DFT results

Calculations on PbHfO₃ (Ima2, #46) with r2SCAN with spin-orbit coupling yield a r2SCAN Rashba coefficient α_R at the CBM of 0.10 eV Å, a fraction of the CBM spin texture along a single axis (r2SCAN) of 95 %, an overall single-axis fraction of the CBM spin texture (r2SCAN) of 94 % and a valley splitting Δ_v of the valence band edge at the r²SCAN level of 0.000 meV. With r2SCAN with spin-orbit coupling, we obtain for SbTeI (P3m1) a r2SCAN Rashba coefficient α_R at the CBM of 2.56 eV Å, a fraction of the CBM spin texture along a single axis (r2SCAN) of 50 %, an overall single-axis fraction of the CBM spin texture (r2SCAN) of 50 % and a valley splitting Δ_v of the valence band edge at the r²SCAN level of 0.000 meV. Calculations on Tl₂HgI₄ (I4̄2m, #121) with r2SCAN with spin-orbit coupling yield a r2SCAN Rashba coefficient α_R at the CBM of 0.21 eV Å, a fraction of the CBM spin texture along a single axis (r2SCAN) of 50 %, an overall single-axis fraction of the CBM spin texture (r2SCAN) of 50 % and a valley splitting Δ_v of the valence band edge at the r²SCAN level of 0.000 meV. With r2SCAN with spin-orbit coupling, we obtain for KNaPb2O3 (C2) a r2SCAN Rashba coefficient α_R at the CBM of 1.48 eV Å, a fraction of the CBM spin texture along a single axis (r2SCAN) of 41 %, an overall single-axis fraction of the CBM spin texture (r2SCAN) of 41 % and a valley splitting Δ_v of the valence band edge at the r²SCAN level of 0.000 meV. Calculations on Ga2Se3 (C2221) with r2SCAN with spin-orbit coupling yield a r2SCAN Rashba coefficient α_R at the CBM of 0.13 eV Å, a fraction of the CBM spin texture along a single axis (r2SCAN) of 57 %, an overall single-axis fraction of the CBM spin texture (r2SCAN) of 57 % and a valley splitting Δ_v of the valence band edge at the r²SCAN level of 0.000 meV. With r2SCAN with spin-orbit coupling, we obtain for BiCuHgSe₃ (Pc, #7) a r2SCAN Rashba coefficient α_R at the CBM of 0.97 eV Å, a valence-band-edge Rashba constant calculated with r²SCAN of 0.45 eV Å and a valley splitting Δ_v of the valence band edge at the r²SCAN level of 0.000 meV. With r2SCAN with spin-orbit coupling, we obtain for Ga13Sb10H3Te3 (Cm) a r2SCAN Rashba coefficient α_R at the CBM of 0.43 eV Å, a fraction of the CBM spin texture along a single axis (r2SCAN) of 86 %, an overall single-axis fraction of the CBM spin texture (r2SCAN) of 86 % and a valley splitting Δ_v of the valence band edge at the r²SCAN level of 0.000 meV. With r2SCAN with spin-orbit coupling, we obtain for TlF (Imm2, #44) a r2SCAN Rashba coefficient α_R at the CBM of 0.03 eV Å and a valley splitting Δ_v of the valence band edge at the r²SCAN level of 0.000 meV.